crystal	symmetry	case	method	result
InMgPt	F4̄3m	-	r2SCAN meta-GGA	solar absorptance α_s (flat surface) 24 %; negative of the ratio of the real to the imaginary part of the permittivity at 633 nm 2.26; reflectivity R(λ = 633 nm) 83 %; visible light transmission (VLT) at 10 nm film thickness 42 %; ΔR between polarizations at 633 nm 0 points; middle principal plasma frequency normalised by the highest 1
CuSr	P6₃/mmc	-	r2SCAN meta-GGA	solar absorptance α_s (flat surface) 34 %; negative of the ratio of the real to the imaginary part of the permittivity at 633 nm 1.46; reflectivity R(λ = 633 nm) 70 %; visible light transmission (VLT) at 10 nm film thickness 56 %
BiCs₂Se₆	R3̄	-	r2SCAN+rVV10	solar absorptance α_s (flat surface) 73 %; negative of the ratio of the real to the imaginary part of the permittivity at 633 nm 0.00; reflectivity R(λ = 633 nm) 22 %; visible light transmission (VLT) at 200 nm film thickness 3 %; ΔR between polarizations at 633 nm 1 points
FeB-type NiY	-	-	r2SCAN meta-GGA	solar absorptance α_s (flat surface) 39 %; negative of the ratio of the real to the imaginary part of the permittivity at 633 nm 0.19; reflectivity R(λ = 633 nm) 59 %; visible light transmission (VLT) at 10 nm film thickness 23 %; ΔR between polarizations at 633 nm 4 points; average interband ε_2 from 800 to 2500 nm 39.5
CaIn2Te	I4/mmm	-	r2SCAN+rVV10	solar absorptance α_s (flat surface) 35 %; negative of the ratio of the real to the imaginary part of the permittivity at 633 nm 0.84; reflectivity R(λ = 633 nm) 61 %; visible light transmission (VLT) at 10 nm film thickness 61 %; ΔR between polarizations at 633 nm 51 points
NbPSe	Immm	-	r2SCAN+rVV10	solar absorptance α_s (flat surface) 53 %; negative of the ratio of the real to the imaginary part of the permittivity at 1064 nm 0.00; reflectivity R(λ = 1064 nm) 47 %; visible light transmission (VLT) at 10 nm film thickness 25 %; ΔR between polarizations at 1064 nm 21 points; middle principal plasma frequency normalised by the highest 0.94
Ga₂LiPt	Fm3̄m	-	r2SCAN meta-GGA	solar absorptance α_s (flat surface) 33 %; negative of the ratio of the real to the imaginary part of the permittivity at 800 nm 1.32; reflectivity R(λ = 800 nm) 76 %; visible light transmission (VLT) at 10 nm film thickness 42 %; ΔR between polarizations at 800 nm 0 points; middle principal plasma frequency normalised by the highest 1
CdPtSr	Pnma	-	r2SCAN meta-GGA	solar absorptance α_s (flat surface) 44 %; negative of the ratio of the real to the imaginary part of the permittivity at 633 nm 0.18; reflectivity R(λ = 633 nm) 52 %; visible light transmission (VLT) at 10 nm film thickness 34 %; ΔR between polarizations at 633 nm 6 points; average interband ε_2 from 800 to 2500 nm 28.2
AsCV₃	Cmcm	-	r2SCAN meta-GGA	solar absorptance α_s (flat surface) 41 %; negative of the ratio of the real to the imaginary part of the permittivity at 450 nm 0.09; reflectivity R(λ = 450 nm) 49 %; ΔR between polarizations at 450 nm 6 points
HgN₅Si₂Ti₂	P3̄m1	-	r2SCAN+rVV10	solar absorptance α_s (flat surface) 48 %; negative of the ratio of the real to the imaginary part of the permittivity at 633 nm 0.49; reflectivity R(λ = 633 nm) 52 %
Ge₃Li₂Zn	P3m1	-	r2SCAN meta-GGA	solar absorptance α_s (flat surface) 53 %; negative of the ratio of the real to the imaginary part of the permittivity at 555 nm 0.00; reflectivity R(λ = 555 nm) 53 %; visible light transmission (VLT) at 10 nm film thickness 15 %; ΔR between polarizations at 555 nm 17 points; middle principal plasma frequency normalised by the highest 1
LuPdGa2	Cmcm	-	r2SCAN meta-GGA	solar absorptance α_s (flat surface) 42 %; negative of the ratio of the real to the imaginary part of the permittivity at 633 nm 0.15; reflectivity R(λ = 633 nm) 55 %; visible light transmission (VLT) at 10 nm film thickness 25 %; ΔR between polarizations at 633 nm 19 points; average interband ε_2 from 800 to 2500 nm 28.1
HfTe	P6̄m2	wavelength: 633, thickness: 10	r2SCAN+D4	solar absorptance α_s (flat surface) 53 %; light transmittance τ_v for a 10-nm-thick layer 29 %; bandwidth of hyperbolic dispersion 0.00 eV
GeNaPt	Pnma	-	r2SCAN meta-GGA	solar absorptance α_s (flat surface) 39 %; negative of the ratio of the real to the imaginary part of the permittivity at 633 nm 0.21; reflectivity R(λ = 633 nm) 56 %; visible light transmission (VLT) at 10 nm film thickness 28 %; ΔR between polarizations at 633 nm 7 points
Cd₂LuSn	P4/mmm	-	r2SCAN+rVV10	solar absorptance α_s (flat surface) 33 %; negative of the ratio of the real to the imaginary part of the permittivity at 633 nm 0.55; reflectivity R(λ = 633 nm) 70 %; visible light transmission (VLT) at 10 nm film thickness 18 %; ΔR between polarizations at 633 nm 7 points; average interband ε_2 from 800 to 2500 nm 31.1
Nb3Si2	P4/mbm	-	r2SCAN+rVV10	solar absorptance α_s (flat surface) 43 %; negative of the ratio of the real to the imaginary part of the permittivity at 1550 nm 0.19; reflectivity R(λ = 1550 nm) 68 %; ΔR between polarizations at 1550 nm 4 points
CaCu₂P₂	I4/mmm	-	r2SCAN meta-GGA	solar absorptance α_s (flat surface) 58 %; negative of the ratio of the real to the imaginary part of the permittivity at 633 nm 0.00; reflectivity R(λ = 633 nm) 44 %; visible light transmission (VLT) at 10 nm film thickness 32 %; ΔR between polarizations at 633 nm 28 points; middle principal plasma frequency normalised by the highest 0.93
LuPt₂	Fd3̄m	-	r2SCAN meta-GGA	solar absorptance α_s (flat surface) 42 %; negative of the ratio of the real to the imaginary part of the permittivity at 633 nm 0.00; reflectivity R(λ = 633 nm) 47 %; visible light transmission (VLT) at 10 nm film thickness 12 %; ΔR between polarizations at 633 nm 0 points; middle principal plasma frequency normalised by the highest 1
CdKSn	P6₃/mmc	-	r2SCAN+rVV10	solar absorptance α_s (flat surface) 57 %; negative of the ratio of the real to the imaginary part of the permittivity at 1550 nm 0.59; reflectivity R(λ = 1550 nm) 71 %; visible light transmission (VLT) at 10 nm film thickness 39 %; ΔR between polarizations at 1550 nm 21 points; middle principal plasma frequency normalised by the highest 1
As₄TaW	Cm	-	r2SCAN meta-GGA	solar absorptance α_s (flat surface) 53 %; negative of the ratio of the real to the imaginary part of the permittivity at 633 nm 0.00; reflectivity R(λ = 633 nm) 46 %; visible light transmission (VLT) at 10 nm film thickness 22 %
dicopper antimonide	P4/nmm	-	r2SCAN meta-GGA	solar absorptance α_s (flat surface) 37 %; negative of the ratio of the real to the imaginary part of the permittivity at 633 nm 0.00; reflectivity R(λ = 633 nm) 41 %
CuSiY	P6₃/mmc	-	r2SCAN meta-GGA	solar absorptance α_s (flat surface) 46 %; negative of the ratio of the real to the imaginary part of the permittivity at 633 nm 0.63; reflectivity R(λ = 633 nm) 61 %; ΔR between polarizations at 633 nm 14 points; middle principal plasma frequency normalised by the highest 1
CaAuCd	Pnma	-	r2SCAN meta-GGA	solar absorptance α_s (flat surface) 33 %; negative of the ratio of the real to the imaginary part of the permittivity at 555 nm 0.32; reflectivity R(λ = 555 nm) 56 %; visible light transmission (VLT) at 10 nm film thickness 27 %; ΔR between polarizations at 555 nm 16 points
L12 InPt₃	Pm3̄m	-	r2SCAN meta-GGA	solar absorptance α_s (flat surface) 38 %; negative of the ratio of the real to the imaginary part of the permittivity at 532 nm 0.58; reflectivity R(λ = 532 nm) 69 %; visible light transmission (VLT) at 10 nm film thickness 12 %; ΔR between polarizations at 532 nm 0 points
AlB2-type zirconium boride	P6/mmm	-	r2SCAN meta-GGA	solar absorptance α_s (flat surface) 45 %; negative of the ratio of the real to the imaginary part of the permittivity at 633 nm 0.00; reflectivity R(λ = 633 nm) 53 %; visible light transmission (VLT) at 10 nm film thickness 21 %
MgHgIn	Imm2	-	r2SCAN meta-GGA	solar absorptance α_s (flat surface) 17 %; negative of the ratio of the real to the imaginary part of the permittivity at 300 nm 3.45; reflectivity R(λ = 300 nm) 84 %; visible light transmission (VLT) at 10 nm film thickness 15 %; ΔR between polarizations at 300 nm 6 points; middle principal plasma frequency normalised by the highest 0.96
LiSbTl	F4̄3m	-	r2SCAN meta-GGA	solar absorptance α_s (flat surface) 27 %; negative of the ratio of the real to the imaginary part of the permittivity at 300 nm 1.34; reflectivity R(λ = 300 nm) 63 %; visible light transmission (VLT) at 10 nm film thickness 25 %
CaPtN	Pmmm	-	r2SCAN+rVV10	solar absorptance α_s (flat surface) 46 %; negative of the ratio of the real to the imaginary part of the permittivity at 633 nm 0.12; reflectivity R(λ = 633 nm) 46 %; ΔR between polarizations at 633 nm 67 points
Nb₃Sb	Pm3̄n	-	r2SCAN meta-GGA	solar absorptance α_s (flat surface) 40 %; negative of the ratio of the real to the imaginary part of the permittivity at 633 nm 0.00; reflectivity R(λ = 633 nm) 56 %; visible light transmission (VLT) at 10 nm film thickness 14 %; ΔR between polarizations at 633 nm 0 points; average interband ε_2 from 800 to 2500 nm 49.8
CaCu₃Zn₂	Cmmm	-	r2SCAN meta-GGA	solar absorptance α_s (flat surface) 20 %; negative of the ratio of the real to the imaginary part of the permittivity at 800 nm 2.52; reflectivity R(λ = 800 nm) 88 %; visible light transmission (VLT) at 10 nm film thickness 49 %; ΔR between polarizations at 800 nm 13 points; middle principal plasma frequency normalised by the highest 0.78
LuMgPd₂	P4/mmm	-	r2SCAN meta-GGA	solar absorptance α_s (flat surface) 29 %; negative of the ratio of the real to the imaginary part of the permittivity at 633 nm 1.34; reflectivity R(λ = 633 nm) 73 %; visible light transmission (VLT) at 10 nm film thickness 45 %; ΔR between polarizations at 633 nm 8 points; average interband ε_2 from 800 to 2500 nm 23.0
H₂Y₃	P6₃/mmc	-	r2SCAN+rVV10	solar absorptance α_s (flat surface) 49 %; negative of the ratio of the real to the imaginary part of the permittivity at 633 nm 0.00; reflectivity R(λ = 633 nm) 56 %